{"compound": "sphalerite zinc telluride", "system": "Te-site Ge, 1/16 substitution", "method": "hybrid DFT (HSE06)", "computed largest Eg near the Fermi energy [eV]": 1.487, "lab value": "undoped ZnTe (F-43m): band gap 2.26 eV (298 K)"}
{"compound": "orthorhombic Au₃In₂Sb(010) surface", "space_group": "Cmcm", "system": "7.4 Å thick film", "method": "HSEsol", "remark": "doubtful", "DOS near EF (about ±0.2 eV) [states/eV per atom]": 0.392}